The (1 0 0) surface plane of tetragonal CsO₂ (8.9-Å-thick slab) was studied in optB86b-vdW, where its computed energy band gap equals 0.0 eV.
A (001) surface slab of GeO₄Sn (~8 Å thick ({101} of the parent tetragonal lattice)) was studied in hybrid DFT (HSE06), where its computed energy band gap equals 2.5 eV.
Within r2SCAN+D3(BJ), HfSTe in P-1 (remark: doubtful: the gap is so narrow that the bands may be crossed or inverted) is found to have a computed energy band gap of 0.1 eV.
Within HSE06@PBE, a two-dimensional structure of BiSb₃Se₂Te₄ in Pm (1 monolayer) is found to have a computed energy band gap of 1.1 eV.